Computed values

According to r2SCAN meta-GGA, t-phase ZrO2 (P42/nmc) with 3.12% Ba (cation-site basis) and 1.56% compensating O vacancies (O-site basis) (epitaxially strained to the (001) plane of the polar phase at +1% biaxial strain, in its own lowest-energy orientation, single Zr31BaO63 SQS) (remark: not checked against measurements; the tetragonal cell is distorted, and is tetragonal only on average) has a direction-averaged optical permittivity of 4.92.

At the DFT-LDA level, P42/nmc-phase HfO2 whose cation sites are 3.12% Sc and whose anion sites are 1.56% F (zero pressure, one Hf31ScO63F SQS) (remark: not checked against measurements) shows a direction-averaged optical permittivity of 5.18.

According to DFT-LDA, tetragonal (P42/nmc) ZrO2 with La on 12.5% of the cation sites and compensating vacancies on 3.12% of the O sites, with the dopants clustered on neighbouring sites (fully relaxed Zr28La4O62 supercell) (remark: not checked against measurements) has a direction-averaged optical permittivity of 5.46.

According to DFT-LDA, t-phase HfO2 (P42/nmc) with 6.25% Ni (cation-site basis) and 3.12% compensating O vacancies (O-site basis) (zero pressure, one Hf30Ni2O62 SQS) (remark: not checked against measurements; the tetragonal cell is distorted, and is tetragonal only on average) has a direction-averaged optical permittivity of 5.26.

At the r2SCAN meta-GGA level, monoclinic (P21/c) HfO2 with Al on 12.5% of the cation sites, Ce on 6.25% of the cation sites and compensating vacancies on 3.12% of the O sites (stress-free, one quasi-random Hf26Al4Ce2O62 cell) (remark: not checked against measurements) shows a direction-averaged optical permittivity of 4.53.

At the DFT-LDA level, cation-codoped polar orthorhombic ZrO2 containing Y (12.5% of cation sites) and Mo (6.25% of cation sites) (zero pressure, one Zr26Y4Mo2O64 SQS) (remark: not checked against measurements) shows a direction-averaged optical permittivity of 5.60.

At the r2SCAN meta-GGA level, polar orthorhombic (Pca21) Hf0.5Zr0.5O2 with Be on 9.38% of the cation sites and compensating vacancies on 4.69% of the O sites (stress-free, one quasi-random Zr15Hf14Be3O61 cell) (remark: not checked against measurements) shows a direction-averaged optical permittivity of 4.65.

At the r2SCAN meta-GGA level, vacancy-compensated Zn-doped Hf0.5Zr0.5O2 (monoclinic, P21/c) with 6.25% Zn on cation sites and 3.12% vacancies on O sites (zero pressure, one Hf15Zr15Zn2O62 SQS) (remark: not checked against measurements) shows a direction-averaged optical permittivity of 4.61.